DFT results

formula, space group, system, functional, remark, electron affinity (EA) [eV]
AlPSe3S, P1, "(021) surface, ending in SeS over AlP, from the bulk band edges", HSE06, -, 4.88
tetragonal BiSr4PO, "I4mm, #107", "(100) surface, outermost layer BiSr4PO, subsurface BiSr4PO, from the bulk band edges", r2SCAN+rVV10, -, 2.09
cubic Cd4TeSe3, "P-43m, #215", "(110) surface, outermost layer Cd2Se2, subsurface Cd2TeSe, from the bulk band edges", HSE06, -, 4.66
triclinic BaPF7, "P-1, #2", "(010) surface, outermost layer F, subsurface F and Ba, from the bulk band edges", HSE06, -, 0.59
tetragonal CdCs3Cl5, "I4/mcm, #140", "(101) surface, outermost layer half a layer of Cl, subsurface Cs, from the bulk band edges", r2SCAN+rVV10, -, 2.57
monoclinic MoGdBa2O6, "C2/m, #12", "(001) surface, outermost layer O, subsurface GdMoO2, from the bulk band edges", r2SCAN+U, -, 3.26
orthorhombic WGd2O6, "P212121, #19", "(010) surface, outermost layer Gd, subsurface O, from the bulk band edges", HSE06, -, 2.82
CuAlSeS, Cc, "(010) surface, ending in AlSeS over Cu, from the bulk band edges", r²SCAN, -, 3.51
orthorhombic GaInBa2O5, "Imma, #74", "(110) surface, outermost layer half a layer of InO, subsurface Ba, from the bulk band edges", HSE06, -, 1.77
tetragonal Ga4MnMgSe8, "P-4, #81", "(102) surface, outermost layer MgGa2Se3, subsurface Se, from the bulk band edges", r2SCAN+rVV10, -, 3.97
orthorhombic Nb6SrO16, "Amm2, #38", "(010) surface, outermost layer Nb2O2, subsurface O, from the bulk band edges", HSE06, -, 3.94
CuC5N2H5I, P-1, "(121) surface, ending in H over I, from the bulk band edges", HSE06, -, 4.13
C40 CrSi2, -, "(10-10) surface, outermost layer half a layer of Si, subsurface Si, from the bulk band edges", HSE06, -, 3.29
LiMn2O4, C2/m, "(110) surface, ending in Li over 3 O, from the bulk band edges", HSE06, -, 4.66
tetragonal AuRbO, "I4/mmm, #139", "(110) surface, outermost layer Rb2AuO2, subsurface 2 Au, from the bulk band edges", r²SCAN, -, 1.55
SrMnF6, R-3m, "(10-10) surface, ending in F over 2 F and SrMn, from the bulk band edges", r2SCAN+U, -, 6.18
hexagonal Nd3NaGeS7, "P63, #173", "(10-10) surface, outermost layer S, subsurface S and Nd, from the bulk band edges", HSE06, 4f levels left out, 3.53
Ba2RuO2Se2, C2/m, "(001) surface, ending in BaSe over O, from the bulk band edges", r²SCAN, -, 2.41
orthorhombic CrInO4, "Cmcm, #63", "(112) surface, outermost layer O, subsurface O, O, O and Cr, from the bulk band edges", HSE06, -, 5.18
K2PtBr4, P4/mmm, "(100) surface, ending in half a plane of K over 2 Br, from the bulk band edges", HSE06, -, 2.47
rhombohedral BiTlTe2, "R-3m, #166", "(0001) surface, outermost layer half a layer of Tl, subsurface Te, from the bulk band edges", HSE06, -, 3.35
K3SmAs2S8, C2/c, "(11-1) surface, ending in half a plane of K over half a plane of K, half a plane of K and 3 S, from the bulk band edges", HSE06, 4f levels left out, 2.18
double perovskite TaCrSr2O6, -, "(100) surface, outermost layer Sr2O2, subsurface CrTaO4, from the bulk band edges", r2SCAN+U, -, 0.79
orthorhombic NiNd2BaO5, "Immm, #71", "(010) surface, outermost layer 2 O, subsurface BaNd2NiO, from the bulk band edges", r2SCAN+U, 4f levels left out, 2.82
orthorhombic Y3Gd5O12, "I212121, #24", "(111) surface, outermost layer 3 O, subsurface 3 O and 3 O, from the bulk band edges", HSE06, -, 1.37
monoclinic ZrCu2Te2S, "C2/m, #12", "(40-1) surface, outermost layer Te, subsurface half a layer of Cu and Te, from the bulk band edges", HSE06, -, 4.04
YAgS2, Pnma, "(100) surface, ending in S over Y, from the bulk band edges", HSE06, -, 3.39
tetragonal MoBaO4, "I41/amd, #141", "(101) surface, outermost layer O, subsurface Mo, O and 2 O, from the bulk band edges", r²SCAN, -, 4.64
tetragonal Zn2GeSiAs4, "I-4, #82", "(110) surface, outermost layer ZnSiAs2, subsurface ZnGeAs2, from the bulk band edges", r²SCAN, -, 4.18
triclinic Ti6BaO13, "P-1, #2", "(001) surface, outermost layer BaO, subsurface 3 O, from the bulk band edges", HSE06, -, 3.17
cubic NH4BPO4F, "P213, #198", "(110) surface, outermost layer 2 H (out of 3 H), subsurface half a layer of N2O2, H, H (out of 3 H) and H, from the bulk band edges", HSE06, -, 0.61
NiGa2O4, P4122, "(100) surface, ending in half a plane of O over half a plane of Ga2O2 and NiGa3O4, from the bulk band edges", HSE06, -, 4.22